We ran r2SCAN+D4 on the (010) surface of MgCdSSe (Pmc21) (21.5 Å film) and found that its IP is 6.4 eV. We ran LDA on the (010) surface of Cs2PdTe2 (Immm) (8.2 Å film) and found that its IP is 3.6 eV. We ran HSE03 on the (100) surface of KNa2VO4 (I-42m) (14.3 Å film) and found that its IP is 6.9 eV. When a freestanding sheet of PVS₄ (C2/m) (1-layer) is calculated with HSE06+D3(BJ) (remark: doubtful), the IP is 6.3 eV. We ran rev-vdW-DF2 on a (1 1 0)-oriented surface of MgCN₂ (magnesium cyanamide) (I4̄2d) (film thickness 15.8 Å) (remark: doubtful: the cells may differ in a second way, such as a distortion that only some of them made, so their differences needn't come from the stated change) and found that its IP is 6.5 eV. We ran HSE06 on a (0 1 0)-oriented surface of Pb₄SSeTe₂ (Cm) (film thickness 8.8 Å) and found that its IP is 4.9 eV. When the (001) surface of Rb2SrSnTe4 (I-42m) (8.0 Å film) is calculated with HSE06, the IP is 5.9 eV. When the (100) surface of CaCu2GeSe4 (I-42m) (12.2 Å film) is calculated with PBEsol, the IP is 4.8 eV. When the (100) surface of BiAlO3 (Pnma) (10.8 Å film) is calculated with HSE06, the IP is 6.2 eV. We ran LDA on a (0 1 0)-oriented surface of Y₂Zr₂O₇ (yttrium zirconate) (C2/m) (film thickness 4.7 Å) and found that its IP is 5.5 eV. We ran PBEsol on a (1 0 0)-oriented surface of Mg₂HfO₄ (C2/m) (film thickness 15.8 Å) and found that its IP is 6.3 eV. When a freestanding sheet of Mo₄S₅Se₂Te is calculated with SOGGA (remark: doubtful), the IP is 5.3 eV.